Q: What does r2SCAN on HSE06 geometries give for Ge on Zr's site next to Sc on Zr's site in monoclinic ZrO2 (P21/c) (charge 0, spin 1/2, about C1 symmetry, nucleus: Zr with 7 O at 2.04 to 2.33 Å, 2.17 Å from the atom with the most spin) (remark: a lower, rearranged state exists; the isotropic part is numerically unsure by about 3 MHz; the isotropic part lacks core polarization; in a test radical the isotropic part was over 25% off the all-electron value)?
A: The isotropic ⁹¹Zr HFCC is 11.1 MHz.

Q: What does r2SCAN on HSE06 geometries give for a pair made of an Al-for-Hf substitution and a W-for-Hf substitution in hafnium zirconate (No. 7) (polar orthorhombic phase, Hf and Zr in alternate (001) planes, charge 0, spin 1/2, about C1 symmetry, nucleus: Zr with 7 O at 2.06 to 2.27 Å, 3.39 Å from the atom with the most spin) (remark: hardly checked against measurements for such a metal; the isotropic part is numerically unsure by about 3 MHz; the isotropic part lacks core polarization; in a test radical the isotropic part was over 25% off the all-electron value)?
A: The isotropic ⁹¹Zr HFCC is -6.92 MHz.